LC-ωPBE predicts that the Si dangling bond with one back bond each to Ge, O and Si near the SiO₂/Si₀.₅Ge₀.₅(001) interface (Si₀.₅Ge₀.₅ strained to Si) (0.7 Å into the Si0.5Ge0.5 from interface 2, total charge 0, reaction: Si• + HF → Si-F + H) (remark: one path at one site in one model; the released atom ends up bonded, not free; an end point may not be fully relaxed; the path dips below its start; not checked against measurements) has an energy of the initial state relative to the neutral dangling bond alone and HF in the gas of 0.47 eV.